{"compound": "amorphous SiO2 with 4.1 OH/nm²", "system": "reaction O-[C3H9Si]* + HfI4 → O-HfI3* + [C3H9Si]I at a full inhibitor layer of (dimethylamino)trimethylsilane (bound by SiMe3(NMe2) + H* → SiC3H9* + C2H7N; 2.8 per nm²), less one molecule per cell,, surface cell area 1.45 nm²", "method": "optB88-vdW//r²SCAN+rVV10", "remark": "not checked against measurements; an unconfirmed saddle; one patch of a glass that a learned potential made; the slab has a lower form", "transition-state energy (relative to the separated reactants) [eV]": 1.40, "activation barrier (from the adsorbed state) [eV]": 2.21}
{"compound": "bare W(110)", "system": "reaction Mo(NMe2)4 → Mo(NMe2)3* + NMe2* (Mo(NMe2)4 = tetrakis(dimethylamido)molybdenum) at a full inhibitor layer of butanethiol (bound by BuSH → C4H9* + S* + ½ H2; 2.7 per nm²), 1.48 nm² cell", "method": "rev-vdW-DF2//r²SCAN+rVV10", "remark": "not checked against measurements; an unconfirmed saddle; the inhibitors move aside, over an unknown barrier", "transition-state energy (relative to the separated reactants) [eV]": 0.81, "activation barrier (from the adsorbed state) [eV]": 1.69, "shift of the transition-state energy by the inhibitor (inhibited less uninhibited surface, each at its best site) [eV]": 5.04}
{"compound": "bare Ru(0001) surface", "system": "reaction HfCp(NMe2)3 → C11H22HfN3* + H* (by C-H scission; HfCp(NMe2)3 = (cyclopentadienyl)tris(dimethylamido)hafnium) at a full inhibitor layer of ethanol (bound by EtOH → C2H5O* + ½ H2; 5.7 per nm²), less one molecule per cell,, surface cell area 1.57 nm²", "method": "r²SCAN+rVV10", "remark": "not checked against measurements; an unconfirmed saddle; the inhibitors move aside, over an unknown barrier", "transition-state energy (relative to the separated reactants) [eV]": 0.22, "activation barrier (from the adsorbed state) [eV]": 0.92, "shift of the transition-state energy by the inhibitor (inhibited less uninhibited surface, each at its best site) [eV]": 3.27}
{"compound": "amorphous Al2O3 with 7.2 OH per nm²", "system": "reaction O-H* + Mo(NtBu)2(NMe2)2 → O-Mo(NtBu)2(NMe2)* + HNMe2 (Mo(NtBu)2(NMe2)2 = bis(tert-butylimido)bis(dimethylamido)molybdenum) at a full inhibitor layer of aniline (bound by aniline + OH* → C6H6N* + H2O; 4.5 per nm²), less one molecule per cell,, 1.11 nm² cell", "method": "optB88-vdW//r²SCAN+rVV10", "remark": "not checked against measurements; from a constrained structure, not a true saddle; one patch of a glass that a learned potential made; the slab has a lower form", "transition-state energy (relative to the separated reactants) [eV]": 5.04, "shift of the transition-state energy by the inhibitor (inhibited less uninhibited surface, each at its best site) [eV]": 6.32}
{"compound": "amorphous HfO2 with 6.7 OH per nm²", "system": "reaction O-H* + Hf(MeCp)2Me(OMe) → O-Hf(MeCp)2(OMe)* + CH4 (Hf(MeCp)2Me(OMe) = methoxo(methyl)bis(methylcyclopentadienyl)hafnium) at a full inhibitor layer of butylphosphonic acid (bound by BuPO3H2 + OH* → PC4H10O3* + H2O; 3.3 per nm²), less one molecule per cell,, 1.19 nm² cell", "method": "r²SCAN+rVV10", "remark": "not checked against measurements; an unconfirmed saddle; one patch of a glass that a learned potential made", "transition-state energy (relative to the separated reactants) [eV]": -0.29, "activation barrier (from the adsorbed state) [eV]": 0.86, "shift of the transition-state energy by the inhibitor (inhibited less uninhibited surface, each at its best site) [eV]": 0.33}
{"compound": "NH2/NH-terminated amorphous Si3N4 (4.3 NH2/nm², 4.3 NH/nm²)", "system": "reaction N-H* + Hf(NMe2)4 → N-Hf(NMe2)3* + HNMe2 (Hf(NMe2)4 = tetrakis(dimethylamido)hafnium) at a full inhibitor layer of 1,2,4-triazole (bound by triazole + NH2* → C2H2N3* + NH3; 3.4 per nm²), less one molecule per cell,, surface cell area 1.16 nm²", "method": "ωB97M-V//r²SCAN+rVV10", "remark": "not checked against measurements; its edge-sharing tetrahedra may be unusually reactive; one patch of a glass that a learned potential made; the slab has a lower form", "transition-state energy (relative to the separated reactants) [eV]": -0.23, "activation barrier (from the adsorbed state) [eV]": 1.35, "shift of the transition-state energy by the inhibitor (inhibited less uninhibited surface, each at its best site) [eV]": 0.76, "reaction energy (from the separated reactants to the adsorbed products) [eV]": -0.47, "reaction energy (from the separated reactants to the separated products) [eV]": -0.64}
{"compound": "a-Nb2O5", "system": "reaction Nb-O + H2O → Nb-OH + H-O of one molecule with one Nb-O bond, one bond selected for low TS and product energies, r = 1.86 Å, CN(attacked Nb) = 5 O, CN(leaving O) = 2 Nb, angle at the leaving atom 110°", "method": "PBE0-D3(BJ) on r²SCAN+rVV10 geometries", "remark": "barely checked against measurements; a learned potential made the glass; other bonds change too; probably about 0.2 eV too low, to judge by coupled cluster on molecules; the search is unsure in glasses with a metal; the attacked bond doesn't fully break; counted from a lower form of the glass", "transition-state energy (relative to the free gas and the empty glass) [eV]": -0.23}
{"compound": "bare Cu(111)", "system": "reaction Ru(EtCp)2 → Ru(EtCp)* + EtCp* (Ru(EtCp)2 = bis(ethylcyclopentadienyl)ruthenium) at a full inhibitor layer of pyrrole (bound by pyrrole → C4H4N* + ½ H2; 4.0 per nm²), 1.48 nm² cell", "method": "r²SCAN+rVV10", "remark": "not checked against measurements; from a constrained structure, not a true saddle; the inhibitors move aside, over an unknown barrier", "transition-state energy (relative to the separated reactants) [eV]": 3.42, "activation barrier (from the adsorbed state) [eV]": 4.43, "shift of the transition-state energy by the inhibitor (inhibited less uninhibited surface, each at its best site) [eV]": 3.55}